Calculated properties

formula & symmetry & case & functional & theoretical band-gap energy [eV] \\
\hline
Ti$_{2}$NbMo$_{5}$ & I4/mmm, no. 139 & - & DFT-HSE06 & 0.0 \\
SrO$_{2}$ & I4/mmm, no. 139 & - & DFT-HSE06 & 4.6 \\
Nb3Mo2Ru & Cmmm & (010) surface, 20.2 Å film & DFT-HSE06 & 0.0 \\
In4AlP4Sb & I-4m2 & (100) surface, 4.2 Å film & DFT-HSE06 & 1.5 \\
Ni$_{3}$Sn$_{2}$ & R$\bar{3}$m, no. 166 & (10$\bar{1}$1) facet, 8.8 Å thick layer & HISS & 0.0 \\
Hf2SeTe3 & P-3m1 & - & DFT-r2SCAN & 0.0 \\
orthorhombic NiGe & - & - & BEEF-vdW & 0.0 \\
Ag$_{3}$Cu$_{2}$ & P4mm, no. 99 & (110) facet, 6.1 Å thick layer & DFT-HSE06 & 0.0 \\